When an Au atom occupying a Nb lattice site (5-fold site) in tetragonal Ba2Nb5O9 in P4/mmm, no. 123 (1 in every 10 substituted) is calculated with HSE12, the electronic DOS in a window of about ±0.4 eV centered on the Fermi energy is 0.072 states/eV per atom.
We ran HSE06 on an Au atom occupying a Ru lattice site (next to 4 Al, 1 Pt, 5 Ru and 4 Ti) in tetragonal TiRu2Pt2Al3 in P4mm, no. 99 (1 in every 8 substituted) and found that its electronic DOS in a window of about ±0.4 eV centered on the Fermi energy is 0.240 states/eV per atom.
We ran r²SCAN+D3(BJ) on a neutral missing Pd atom (site 1 of 4) in tetragonal LaY2Pd9 in P4/mmm, no. 123 (simulation box of 24 atoms) and found that its electronic DOS in a window of about ±0.4 eV centered on the Fermi energy is 0.340 states/eV per atom.
When Na substituting for Mo in α-MoB2 in P6/mmm (1 in 18) is calculated with HSE06, the electronic DOS in a window of about ±0.4 eV centered on the Fermi energy is 0.368 states/eV per atom.